{"compound": "ZrN(10-10)", "space_group": "P63/mmc", "method": "DFT (r2SCAN)", "r²SCAN adsorption energy E_ads of molecularly adsorbed CH4 [eV]": -0.17}
{"compound": "PtMg2Si", "space_group": "P63/mmc", "system": "v_{Mg}^{0}", "method": "DFT (r2SCAN)", "vacancy-induced change in total magnetic moment [Bohr magnetons]": 0.00}
{"compound": "WCaNa4N4", "space_group": "Cm", "method": "DFT (r2SCAN)", "density [g cm⁻³]": 3.69, "energy relative to competing phases [meV atom⁻¹]": 33, "cohesive energy Ec [eV atom⁻¹]": 3.99}
{"compound": "Sn2AgRh5", "space_group": "I41/amd", "method": "DFT (PBEsol)", "magnetic moment per atom [μB per atom]": 0.00}
{"compound": "Nb2BC", "space_group": "Cmcm", "system": "(111) surface", "method": "r2SCAN+rVV10", "WF [eV]": 4.04}
{"compound": "Sr2Zr5N8", "space_group": "Cm", "method": "DFT (r2SCAN)", "E_f [eV atom⁻¹]": -1.67}
{"compound": "Nb2Sn2O7", "space_group": "Cc", "method": "SCAN", "E_f [eV atom⁻¹]": -2.30}
{"compound": "Ru2CuCl6", "space_group": "Cm", "method": "DFT (r2SCAN)", "E_f [eV atom⁻¹]": -0.68}
{"compound": "AlCu(001)", "space_group": "Pmma", "method": "DFT (r2SCAN)", "WF [eV]": 4.35}
{"compound": "TaBe4NaO7", "space_group": "P63mc", "method": "DFT (r2SCAN)", "V/N [Å^3/atom]": 8.8}
{"compound": "Hf3CN(01-18)", "space_group": "R3m", "method": "DFT (r2SCAN)", "surface energy per unit area [J m-2]": 2.04}
{"compound": "Al3O5H", "space_group": "Cc", "system": "compare: mixture", "method": "RPBE", "RPBE band gap [eV]": 5.48}
{"compound": "Al3YN4", "space_group": "Cm", "method": "r2SCAN+rVV10", "V/N [Å^3/atom]": 12.2}
{"compound": "CuPd2(01-11)", "space_group": "P-3m1", "method": "DFT (r2SCAN)", "surface energy per unit area [J m-2]": 1.53}
{"compound": "MoScO3", "space_group": "R-3", "system": "ion: Cu, by: interstitial, directions: 1", "method": "a search for hops corrected in HSE06 (with a learned potential, which alone relaxed some or all structures)", "HSE06 migration barrier of interstitial Cu along the lowest-energy path [eV]": 1.37}
{"compound": "Al4CuBiAg2O12", "space_group": "Immm", "method": "DFT (r2SCAN)", "bulk modulus [GPa]": 219}
{"compound": "Sn2Cs2O3", "space_group": "I213", "method": "hybrid DFT (HSE06)", "theoretical Eg (direct) [eV]": 2.22, "theoretical band gap in the presence of spin-orbit coupling [eV]": 2.12}
{"compound": "TiAl3O6", "space_group": "P1", "system": "v_{Ti}^{0}", "method": "r2SCAN+U", "vacancy-induced change in total magnetic moment [Bohr magnetons]": 0.00}
{"compound": "OsMo15W16", "space_group": "Immm", "method": "DFT (r2SCAN)", "density [g cm⁻³]": 15.08, "energy relative to competing phases [meV atom⁻¹]": 31, "cohesive energy Ec [eV atom⁻¹]": 6.86, "N(EF) [per eV per atom]": 0.64}
{"compound": "CaCO3·H2O", "space_group": "Cmcm", "method": "hybrid DFT (HSE06)", "theoretical band-gap energy [eV]": 6.38}
{"compound": "ordered Ba3.5Sr0.5Pb3TiO12", "space_group": "R32", "system": "gap: HSE06, wavelength: 589, thickness: 500", "method": "DFT (r2SCAN)", "theoretical Kane energy at the minimum direct band gap [eV]": 0.00}
{"compound": "Ga4ZnCo2Ge", "space_group": "P2", "method": "r2SCAN+rVV10", "density [g cm⁻³]": 7.41, "energy relative to competing phases [meV atom⁻¹]": 39, "cohesive energy Ec [eV atom⁻¹]": 3.61, "N(EF) [per eV per atom]": 0.18}
{"compound": "Nb8Ba8K8PoS31", "space_group": "Pm", "method": "HSEsol", "density [g cm⁻³]": 3.50, "energy relative to competing phases [meV atom⁻¹]": 22}
{"compound": "monoclinic BiSrO3(10-1)", "method": "DFT (r2SCAN)", "surface energy per unit area [J m-2]": 0.73}
{"compound": "CuGaAl", "space_group": "R-3m", "system": "(01-12) surface", "method": "DFT (r2SCAN)", "WF [eV]": 4.47}
{"compound": "AlVOs2", "space_group": "Fm-3m", "method": "DFT (r2SCAN)", "bulk modulus [GPa]": 292}
{"compound": "ReBaO3", "space_group": "P63/mmc", "method": "DFT (r2SCAN)", "magnetic moment per atom [μB per atom]": 0.00}
{"compound": "HfGaSe3", "space_group": "R-3", "system": "element: Se", "method": "r2SCAN+rVV10", "Se vacancy formation energy E_vac at the surface [eV]": 2.65}
{"compound": "CsKLi4Se2S", "space_group": "P4/nmm", "system": "(001) surface", "method": "DD-RSH-CAM, as a correction to r2SCAN", "E_vac − E_VBM (DD-RSH-CAM, lowest-energy surface) [eV]": 2.61, "DD-RSH-CAM electron affinity [eV]": -1.84}
{"compound": "Ni2Y2O7(211)", "space_group": "Fd-3m", "system": "treated as non-magnetic", "method": "r2SCAN+U", "remark": "may be polar", "surface energy per unit area [J m-2]": 1.89}
{"compound": "SmTiO3", "space_group": "Pnma", "system": "(100) surface", "method": "DFT (r2SCAN)", "r²SCAN adsorption energy E_ads of molecularly adsorbed NH3 [eV]": -0.92}
{"compound": "Zn4VZr(103)", "space_group": "P4/mmm", "method": "DFT (r2SCAN)", "surface energy per unit area [J m-2]": 1.48}